Simulation summary

Compound  Symmetry  Case  Theory  Result
gallium mononitride  P6_3mc  N PKA, wurtzite, PKA bonded to 4 Ga, 192-atom supercell at 0 K, recoil direction [-1 0.57 0.43 0.55], 33° from the direction to a bonded neighbor, impact parameter 1.1 Å with the Ga atom 1.6 Å ahead  r²SCAN molecular dynamics  maximum displacement of the primary knock-on atom after a recoil of 11.9 eV 1.43 Å; maximum displacement of the primary knock-on atom after a recoil of 14.3 eV 1.82 Å; maximum displacement of the primary knock-on atom after a recoil of 15.7 eV 2.40 Å; maximum displacement of the primary knock-on atom after a recoil of 17.2 eV 4.38 Å
carborundum  P6_3mc  C PKA, 4H structure, one of the nonequivalent lattice sites, 4-fold coordinated by Si, 192-atom simulation cell, T = 0 K, initial velocity along [0.01 0.04 -0.05 1] at 69° to a nearest-neighbor direction, aimed 0.1 Å wide of the Si atom 3.1 Å ahead  r²SCAN molecular dynamics  maximum displacement of the primary knock-on atom after a recoil of 81 eV 2.36 Å; maximum displacement of the primary knock-on atom after a recoil of 88.7 eV 2.39 Å
tungsten(IV) selenide  -  Se PKA, 2H polytype, 3 W bonds, 150-atom cell, 0 K, lattice relaxed with r2SCAN+rVV10, recoil direction [-0.11 -0.89 1 -0.55], 104° from a bond, straight path passing 1.2 Å from the Se atom 4.9 Å ahead  r²SCAN molecular dynamics  maximum displacement of the primary knock-on atom after a recoil of 6.91 eV 1.89 Å; maximum displacement of the primary knock-on atom after a recoil of 8.29 eV 2.36 Å; maximum displacement of the primary knock-on atom after a recoil of 9.95 eV 2.71 Å; maximum displacement of the primary knock-on atom after a recoil of 10.9 eV 2.85 Å
boron nitride  F-43m  N PKA, 184-atom simulation box at 0 K, 4 bonded B neighbours, impulse along [0.32 -0.48 1] at 26° to the direction towards one of them, N atom 4.4 Å forward along the recoil axis and 0.6 Å off it  r²SCAN molecular dynamics  maximum displacement of the primary knock-on atom after a recoil of 51.4 eV 3.25 Å; maximum displacement of the primary knock-on atom after a recoil of 56.3 eV 3.43 Å; maximum displacement of the primary knock-on atom after a recoil of 61.6 eV 3.75 Å
aluminum trifluoride  -  F PKA, α-AlF3 structure, struck atom bonded to 2 Al, 176-atom cell, T = 0 K, recoil about 3° from one bond vector, aimed at that neighbour, 3° off the nearest bond vector, 124° to the c axis, passing 0.1 Å from the Al atom 1.8 Å ahead  r²SCAN molecular dynamics  maximum displacement of the primary knock-on atom after a recoil of 11.9 eV 0.67 Å; maximum displacement of the primary knock-on atom after a recoil of 17.2 eV 0.75 Å; maximum displacement of the primary knock-on atom after a recoil of 24.8 eV 0.82 Å; maximum displacement of the primary knock-on atom after a recoil of 29.7 eV 0.86 Å; maximum displacement of the primary knock-on atom after a recoil of 35.7 eV 0.90 Å; maximum displacement of the primary knock-on atom after a recoil of 42.8 eV 0.94 Å
antimony tritelluride  -  Te PKA, tetradymite, 6 Sb neighbours, 140 atoms, 0 K, r2SCAN+rVV10 lattice, kick ~3° from a bond line, directed toward the bonded atom, 3° off the nearest bond, θ = 132° from c, impact parameter 0.2 Å at the Sb atom 3.2 Å downstream  r²SCAN molecular dynamics  maximum displacement of the primary knock-on atom after a recoil of 6.91 eV 1.18 Å; maximum displacement of the primary knock-on atom after a recoil of 8.29 eV 1.23 Å; maximum displacement of the primary knock-on atom after a recoil of 9.09 eV 1.27 Å; maximum displacement of the primary knock-on atom after a recoil of 9.95 eV 1.30 Å
indium gallium zinc oxide  -  O PKA, Ga/Zn-ordered layered cell with b shortest and c longest, coordinated by 2 Ga and 2 Zn, 182-atom cell, 0 K, kick direction [0.54 1 0.46], 52° off the closest bond direction, missing the In atom 4.6 Å downrange by 1.1 Å  r²SCAN molecular dynamics  maximum displacement of the primary knock-on atom after a recoil of 11.9 eV 2.74 Å; maximum displacement of the primary knock-on atom after a recoil of 13.1 eV 3.02 Å
gallium(III) antimonide  F-43m  Sb PKA, PKA bonded to 4 Ga, 144-atom supercell, T = 0 K, recoil about 3° off [110] and 33° from the direction to a bonded neighbor, impact parameter 0.2 Å with the Sb atom 4.3 Å ahead  r²SCAN molecular dynamics  maximum displacement of the primary knock-on atom after a recoil of 17.2 eV 3.29 Å